Simulation summary

Formula & Symmetry & Method & Average interband contribution to Im(ε) in the 800–2500 nm range \\
\hline
orthorhombic NbZnAl & Amm2 & DFT (r2SCAN) & 38 \\
TiV2Si6 & C222 & DFT (r2SCAN) & 23 \\
Y2AgSe & R-3m & r2SCAN+rVV10 & 28 \\
tetragonal Nb5Ni4As4 & I4/m & DFT (r2SCAN) & 42 \\
La3HfSb5 & P63/mcm & r2SCAN+rVV10 & 16 \\
tetragonal Hf2PdSi2 & P4/mbm & DFT (r2SCAN) & 29 \\
rhombohedral Sr3P & R-3m & r2SCAN+rVV10 & 11 \\
BaIn & Pmma & DFT (r2SCAN) & 21 \\